Compound, Space group, Theory, Volume [Å³ per atom]
rhombohedral CdOsBr6, R-3, r2SCAN meta-GGA, 27.1